Calculated properties

Measurements on MnAs (NiAs type, P63/mmc) find a saturation moment per atom of 1.7 μB (extrapolated to 0 K, magnetization).
Task: estimate the PBEsol result for MnAs (manganese arsenide) (Pnma).
Answer: magnetic moment 0.79 μB/atom

Task: estimate the PBE result for Ga7As3PSb3 (P1).
Answer: volume 25.7 Å³/atom

Task: estimate the PBEsol result for a (11-20) slab of Cs2FI (R-3m) (7.2 Å film).
Answer: surface energy 0.17 J/m2

Q: What does LDA give for a two-dimensional (2D) nanosheet of Sb3GaSe4Te2 (Cm) (1 layer) (remark: doubtful)?
A: The electron affinity is 4.95 eV.

Task: estimate the PBE result for Sc3AlN4 (C2/m).
Answer: bulk modulus 205 GPa

Q: What does r2SCAN give for a (110) slab of MnFeB8 (P2/m) (5.0 Å film)?
A: The magnetic moment is 0.08 μB/atom.

Q: What does PBE give for a neutral vacancy on the Ta sublattice in HfTaNbC3 (P3m1) (24-atom cell, from the pure elements)?
A: The formation energy is 5.77 eV.

Q: What does PBEsol give for CeMn2Ge2 (I4/mmm) (remark: doubtful)?
A: The density of states within about 0.4 eV of the Fermi level is 1.478 states/eV per atom and the spin polarisation near the Fermi level is -1.08 %.

Task: estimate the LDA (VWN) result for Sc2Ge2S5 (P-3m1).
Answer: computed band gap 0.86 eV

Q: What does LDA give for a (010) slab of In2AlPAs2 (Cm) (8.2 Å film)?
A: The ionization potential is 5.38 eV.

Q: What does PBE give for a (110) slab of tetrataenite (NiFe) (5.3 Å film)?
A: The magnetic moment is 1.75 μB/atom.

Q: What does PBEsol give for a (001) slab of KNaTe (Pnma) (9.4 Å film)?
A: The ionization potential is 3.51 eV.

Task: estimate the PBE+D3 result for the (10-10) surface of wurtzite AlN (P63mc) (16.1 Å film) (remark: doubtful: it includes the strain energy of another functional's geometry).
Answer: surface energy 2.78 J/m2

Q: What does PBEsol give for Zn substituting for Ag in Zr3Ag (P4/mmm) (under -1% of biaxial strain in the (001) plane, 1 in 8)?
A: The density of states within about 0.4 eV of the Fermi level is 1.171 states/eV per atom.

Task: estimate the r2SCAN result for a (10-10) slab of BaTaS3 (P6_3/mmc) (11.7 Å film) (remark: doubtful: it includes the strain energy of another functional's geometry).
Answer: surface energy 0.29 J/m2

Experiment gives bulk WS2 (P63/mmc) a smallest direct gap of 1.98 eV (300 K, A exciton transition energy, exciton binding not added).
Task: estimate the vdW-DF2 result for a sheet of 2H-WS2 (P63/mmc) (2 layers).
Answer: computed smallest direct gap 1.550 eV